Computed values

compound  case  theory  remark  result
Al(Me-amd)(C2H5)/Ni2Al3(10-11) (Al-terminated)  Me-amd: N,N'-dimethylacetamidinate  r²SCAN+rVV10//rev-vdW-DF2  the same calculation in rev-vdW-DF2 missed its lab check  formation energy (reference phases: Al(s), CH4(g), NH3(g), H2(g)) 3.18 eV
SiHI2 adsorbed on Si-terminated IrSi(011) (axes b < a < c) precovered with 2.5 CH2CHCH2 per nm²  1.57 nm² cell  optB88-vdW//rev-vdW-DF2  the same calculation in rev-vdW-DF2 missed its lab check on clean surfaces; the layer rearranges into a higher form than its reference, and a lower one may exist  formation energy relative to HI(g), SiH4(g) and H2(g) -3.06 eV